PET-OMAD-S (machine-learned potential) run on SnZnSeTe (Cc) (remark: without LO-TO splitting) finished: highest phonon wavenumber at q = 0 (without LO–TO splitting) = 203 cm⁻¹
DFT-LDA run on K2MnCl4Br2 (I4/mmm), -1.2% uniaxial strain along [001] finished: total magnetic moment per atom = 0.33 μB/atom
HSE12s run on Au4Zn4Ge (I4/mmm), on the lattice of Au4Ag4Ge finished: calculated E_g = 0.00 eV
GGA-PBEsol run on NbV7B8 (C2), +3% biaxial strain in the (001) plane finished: volume = 9.6 Å3/atom
HSE run on Cr2NiPt5 (I4/mmm) finished: calculated E_g = 0.00 eV
r²SCAN run on RaSnCl6 (R-3) finished: m_e* = 0.70 m_e
GGA-PBEsol run on NbRuCo4 (F-43m) finished: cell length a = 6.581 Å, mass density = 10.02 g/cm^3, avg. NN distance r_NN = 2.454 Å, shortest Co nearest-neighbour distance = 2.317 Å, maximum first-shell bond length around cobalt = 2.337 Å
r2SCAN+D3(BJ) run on 1T-ZrTe2 (P-3m1), +0.8% uniaxial strain along [1-100] finished: cell length a = 4.005 Å, c = 6.692 Å, mass density = 6.216 g/cm^3, avg. NN distance r_NN = 2.903 Å, shortest Zr nearest-neighbour distance = 2.903 Å, maximum first-shell bond length around zirconium = 2.908 Å; vs experimental value: unstrained ZrTe2 (P-3m1): density 6.38 g/cm³; unstrained ZrTe2 (octahedral, P-3m1): a = 3.95, c = 6.63 Å (metal-rich sample)